First-principles data

We ran PET-MAD-S 1.6 (machine-learned potential) on FeB-type TiSi (Pnma, no. 62) (+1.6% biaxial strain in (010), no Poisson relaxation) and found that its energy relative to the unstrained cell is 7.396 meV/atom and its mean in-plane stress, positive in tension is 4.957 GPa.
We ran DFT-PBEsol on tetragonal ThGeSe (I4/mmm, no. 139) (+2.4% uniaxial deformation along [100]) and found that its energy relative to the unstrained cell is 5.066 meV/atom and its uniaxial stress, positive in tension is 2.952 GPa.
We ran optB86b-vdW on trigonal HgCd2S2Se (P3m1, no. 156) (+1.6% biaxial strain in (0001), no Poisson relaxation) and found that its energy relative to the unstrained cell is 4.765 meV/atom and its mean in-plane stress, positive in tension is 1.813 GPa.
When monoclinic ordered Hg0.5Zn0.5S (Cm, no. 8) (biaxial ε∥ = -0.75%, (010) plane) is calculated with SevenNet-l3i5 (machine-learned potential), the energy relative to the unstrained cell is 0.698 meV/atom and the mean in-plane stress, positive in tension is -0.632 GPa.
We ran SevenNet-l3i5 (machine-learned potential) on tetragonal Zr2CaSrO6 (I-42m, no. 121) (-2% uniaxial deformation along [001]) and found that its energy relative to the unstrained cell is 5.759 meV/atom and its uniaxial stress, positive in tension is -6.737 GPa.
When monoclinic PtSnSe4 (P2/c, no. 13) (-0.8% uniaxial deformation along [010]) is calculated with rev-vdW-DF2, the energy relative to the unstrained cell is 0.407 meV/atom and the uniaxial stress, positive in tension is -0.765 GPa.
When monoclinic GaIn3N3As (Pm, no. 6) (-2.4% uniaxial deformation along [100]) is calculated with PET-MAD-S 1.6 (machine-learned potential), the energy relative to the unstrained cell is 5.242 meV/atom and the uniaxial stress, positive in tension is -4.102 GPa.
We ran PET-MAD-S 1.6 (machine-learned potential) on orthorhombic V2Ti3ZrN6 (Pmm2, no. 25) (biaxial ε∥ = -0.8%, (001) plane) and found that its energy relative to the unstrained cell is 1.895 meV/atom and its mean in-plane stress, positive in tension is -3.951 GPa.
We ran DFT-PBE on tetragonal ordered Ge0.75Si0.25 (P-4m2, no. 115) (+1.5% uniaxial deformation along [100]) and found that its energy relative to the unstrained cell is 2.020 meV/atom and its uniaxial stress, positive in tension is 1.838 GPa.
When cubic TlCsCl3 (Fm-3m, no. 225) (biaxial ε∥ = -3%, (001) plane) is calculated with SevenNet-l3i5 (machine-learned potential), the energy relative to the unstrained cell is 9.037 meV/atom and the mean in-plane stress, positive in tension is -1.435 GPa.
We ran DFT-PBE on monoclinic Sc2GeSiO7 (Cm, no. 8) (biaxial ε∥ = +0.8%, (001) plane) (remark: doubtful: it includes the strain energy of another functional's geometry) and found that its energy relative to the unstrained cell is -2.324 meV/atom.
We ran PBE+D3(BJ) on trigonal TiHf2S3Se3 (P3m1, no. 156) (biaxial ε∥ = -2.4%, (0001) plane) and found that its energy relative to the unstrained cell is 11.96 meV/atom and its mean in-plane stress, positive in tension is -3.631 GPa.